| Compound | System | Method | Remark | Quadrupole coupling C_Q of ⁷¹Ga [MHz] |
|---|---|---|---|---|
| a-InGaZnO4 | Ga atom (bonded to 4 O; 3.10 Å from the defect) at an O vacancy (charge +2; the missing O was bonded to 1 In, 1 Ga and 1 Zn; nearest metals Zn at 2.0 Å, Ga at 2.3 Å, In at 2.5 Å, Ga at 3.1 Å and Ga at 3.3 Å) | HSE06 on r2SCAN geometries | such values missed their lab check; a learned potential made the glass; the sign means little, as η is near 1 | 14.9 |